Calculated properties

trigonal Be1 Ca1 H6 Ru1 [P3m1] by HSE06 → calculated electronic band gap 4.11 eV
tetragonal As1 Au2 K5 O4 [P-42m] by HSE06 → calculated electronic band gap 1.33 eV
orthorhombic Ir1 Sb1 Th1 [Pnma] by r2SCAN → calculated electronic band gap 0.00 eV
triclinic I2 O4 Rb1 Sb3 [P1] by G0W0 with spin-orbit coupling → calculated electronic band gap 3.98 eV
orthorhombic F2 H1 K1 [Pnnm] by HSE06 → calculated electronic band gap 8.85 eV
orthorhombic La1 Si1 [Cmcm] by r2SCAN → calculated electronic band gap 0.00 eV; vs observed: La1 Si1 (Pnma): band gap 0 eV (metallic, no gap)
trigonal Au1 H3 Sr2 [P-3m1] by HSE06 → calculated electronic band gap 0.67 eV
Ba2(BH4)As [R3m] by DD-RSH-CAM with spin-orbit coupling → calculated electronic band gap 2.08 eV
GeH2·NH3·H2O [P21] by HSE06 → calculated electronic band gap 3.78 eV
rhombohedral Ca1 Li6 O6 Pb2 [R-3] by HSE06 → calculated electronic band gap 3.35 eV
tetragonal F2 Mg1 O2 Sr2 [I4/mmm] by DD-r2SCANH with spin-orbit coupling → calculated electronic band gap 6.38 eV
Cs2AuCl4 [Cmmm] by HSE06 → calculated electronic band gap 0.94 eV
Sc3PbC [Pm-3m] by PBEsol → calculated electronic band gap 0.00 eV
TlSbS2 [R-3m] by HSE06 → calculated electronic band gap 0.35 eV; vs observed: TlSbS2 (P-1): band gap 1.42 eV (thermal gap, conductivity vs temperature)
tetragonal As2 Be1 Si1 [P-4m2] by HSE06 → calculated electronic band gap 1.32 eV
orthorhombic B5 F2 O8 Sb1 [Cmc2_1] by GW (G0W0 from r2SCAN) → calculated electronic band gap 7.77 eV